{"formula": "ZrTiCr2Mn2", "sg": "Imm2", "xc": "r²SCAN", "total magnetic moment per atom [μB/atom]": 0.02}
{"formula": "CaNiScO4", "sg": "P-1", "xc": "r²SCAN+U", "remark": "the magnetic order is undecided", "total magnetic moment per atom [μB/atom]": 0.14}
{"formula": "orthorhombic Sr3C3I2", "sg": "Cmcm, #63", "xc": "r²SCAN+rVV10", "total magnetic moment per atom [μB/atom]": 0.00}
{"formula": "WIrAl3Si", "sg": "Amm2", "xc": "r²SCAN", "total magnetic moment per atom [μB/atom]": 0.00}
{"formula": "tetragonal BeMgSi2", "sg": "P42/nmc, #137", "xc": "r²SCAN", "total magnetic moment per atom [μB/atom]": 0.00}
{"formula": "Hg2CdO2", "sg": "R-3m", "xc": "r²SCAN", "total magnetic moment per atom [μB/atom]": 0.00}
{"formula": "monoclinic InZn2AgSe4", "sg": "Pc, #7", "xc": "r²SCAN+rVV10", "total magnetic moment per atom [μB/atom]": 0.00}
{"formula": "trigonal Sc2FeMnO6", "sg": "P31m, #157", "xc": "r²SCAN", "total magnetic moment per atom [μB/atom]": 0.00}
{"formula": "triclinic Pd13As2", "sg": "P-1, #2", "xc": "r²SCAN", "total magnetic moment per atom [μB/atom]": 0.00}
{"formula": "trigonal Fe4SrO7", "sg": "P-31c, #163", "xc": "r²SCANh", "total magnetic moment per atom [μB/atom]": 0.00}
{"formula": "monoclinic CoNiSe4", "sg": "P21/c, #14", "xc": "r²SCAN", "total magnetic moment per atom [μB/atom]": 0.17}
{"formula": "trigonal Zr2CrAsSe4", "sg": "P3m1, #156", "xc": "r²SCAN+rVV10", "total magnetic moment per atom [μB/atom]": 0.01}
{"formula": "hexagonal TiYN", "sg": "P63/mmc, #194", "xc": "r²SCAN", "remark": "the magnetic order is undecided", "total magnetic moment per atom [μB/atom]": 0.17}
{"formula": "monoclinic IrCaO4", "sg": "P2/c, #13", "xc": "HSE", "total magnetic moment per atom [μB/atom]": 0.00}
{"formula": "tetragonal Pt3Cs10Ge4", "sg": "I-42m, #121", "xc": "r²SCAN", "total magnetic moment per atom [μB/atom]": 0.00}
{"formula": "chalcopyrite MgSiAs2", "xc": "HSE", "total magnetic moment per atom [μB/atom]": 0.00}
{"formula": "tetragonal Nb4HfBa2O9", "sg": "P4/mmm, #123", "xc": "r²SCAN", "total magnetic moment per atom [μB/atom]": 0.00}
{"formula": "orthorhombic Zr3O2", "sg": "Imm2, #44", "xc": "r²SCAN", "total magnetic moment per atom [μB/atom]": 0.00}
{"formula": "monoclinic TlNaBr4", "sg": "P21/c, #14", "xc": "r²SCAN+rVV10", "total magnetic moment per atom [μB/atom]": 0.00}
{"formula": "hexagonal ScAs3Se6", "sg": "P-6, #174", "xc": "r²SCAN+rVV10", "total magnetic moment per atom [μB/atom]": 0.00}
{"formula": "tetragonal Fe2Co3Ca3O12", "sg": "I41/acd, #142", "xc": "r²SCAN+U", "total magnetic moment per atom [μB/atom]": 0.15}
{"formula": "orthorhombic FeMn2B4", "sg": "Pmmm, #47", "xc": "r²SCAN", "total magnetic moment per atom [μB/atom]": 0.95}
{"formula": "tetragonal Mn2V", "sg": "I4/mmm, #139", "xc": "GGA-PBEsol", "total magnetic moment per atom [μB/atom]": 0.00}
{"formula": "orthorhombic SnFe2ThC", "sg": "Cmcm, #63", "xc": "r²SCAN", "total magnetic moment per atom [μB/atom]": 0.00}
{"formula": "monoclinic Ag4K4BrF15", "sg": "Cm, #8", "xc": "r²SCAN", "total magnetic moment per atom [μB/atom]": 0.00}
{"formula": "rhombohedral Al2NbC3", "sg": "R-3m, #166", "xc": "r²SCAN+rVV10", "total magnetic moment per atom [μB/atom]": 0.00}
{"formula": "BaN2", "sg": "I4/mmm", "xc": "r²SCAN", "total magnetic moment per atom [μB/atom]": 0.00}
{"formula": "SnCl2", "sg": "Fm-3m", "xc": "r²SCAN", "total magnetic moment per atom [μB/atom]": 0.00}
{"formula": "hexagonal MoGaO3", "sg": "P63/mmc, #194", "xc": "r²SCAN+U", "total magnetic moment per atom [μB/atom]": 0.00}
{"formula": "tetradymite-type Sb2Te2Se", "xc": "r²SCAN+rVV10", "total magnetic moment per atom [μB/atom]": 0.00}
{"formula": "CrPoI", "sg": "C2/m", "xc": "r²SCAN+rVV10", "total magnetic moment per atom [μB/atom]": 0.00}
{"formula": "cubic TiLi3N2", "sg": "Ia-3, #206", "xc": "r²SCAN", "total magnetic moment per atom [μB/atom]": 0.00}